First-principles data

non-crystalline 40.5GeO2–40.5TiO2–19Ta2O5 (mol%) | r2SCAN (remark: a learned potential made the glass) | static relative permittivity ε_r: 14.180
non-crystalline 40HfO2–15.5La2O3–31SrO–13.5Al2O3 (mol%) | r2SCAN+rVV10 (remark: a learned potential made the glass; this method failed its lab check; its conductivities tend to be low) | thermal conductivity (Allen-Feldman, 300 K): 0.683 W/mK | thermal diffusivity at room temperature: 0.314 mm²/s